Computed values

amorphous GeSe2, reaction Se-Se + H2S → Se-SH + H-Se of one molecule with one Se-Se bond, at one 2.35 Å bond picked as typical, with the attacked Se bonded to 1 Se and 1 Ge, and the leaving Se to 1 Se and 1 Ge at an angle of 94° to the bond; PBE0-D3(BJ) on r2SCAN+rVV10 geometries (remark: a learned potential made the glass); theoretical band gap at Γ of the host cell before the molecule is added: 2.59 eV; theoretical reactant-state energy gap of the cell at the Gamma point (molecule alongside): 2.58 eV; theoretical Γ-point electronic gap of the cell in the reaction's final state: 2.58 eV